We ran r2SCAN meta-GGA on La2Al7 (P-3m1, no. 164) and found that its mean Bader atomic volume of lanthanum is 23.4 Å3 and its mean Bader atomic volume of aluminum is 20.6 Å3.

When TlYIn2Cl6 (P21/c, no. 14) is calculated with r2SCAN+rVV10, the mean Bader atomic volume of thallium is 32.0 Å3, the mean Bader atomic volume of yttrium is 13.8 Å3, the mean Bader atomic volume of indium is 30.0 Å3 and the mean Bader atomic volume of chlorine is 32.3 Å3.

We ran r2SCAN meta-GGA on NaIn5S8 (F-43m, no. 216) and found that its mean Bader atomic volume of sodium is 9.1 Å3, its mean Bader atomic volume of indium is 16.4 Å3 and its mean Bader atomic volume of sulfur is 29.8 Å3.

When Mn2CoPt8 (C2/m) is calculated with r2SCAN meta-GGA, the mean Bader atomic volume of manganese is 9.8 Å3, the mean Bader atomic volume of cobalt is 10.1 Å3 and the mean Bader atomic volume of platinum is 16.7 Å3.

We ran r2SCAN meta-GGA on TbSF (P4/nmm, no. 129) and found that its mean Bader atomic volume of terbium is 14.2 Å3, its mean Bader atomic volume of sulfur is 23.6 Å3 and its mean Bader atomic volume of fluorine is 11.1 Å3.

When K2TiOSe2 (C2/m, no. 12) is calculated with r2SCAN+rVV10, the mean Bader atomic volume of potassium is 22.8 Å3, the mean Bader atomic volume of titanium is 10.2 Å3, the mean Bader atomic volume of oxygen is 21.4 Å3 and the mean Bader atomic volume of selenium is 46.0 Å3.

We ran r2SCAN meta-GGA on TiPdSi (P21/m, no. 11) and found that its mean Bader atomic volume of titanium is 10.4 Å3, its mean Bader atomic volume of palladium is 18.1 Å3 and its mean Bader atomic volume of silicon is 15.6 Å3.

When Tl2IrF6 (I4/mmm) is calculated with r2SCAN meta-GGA, the mean Bader atomic volume of thallium is 27.8 Å3, the mean Bader atomic volume of iridium is 11.7 Å3 and the mean Bader atomic volume of fluorine is 14.7 Å3.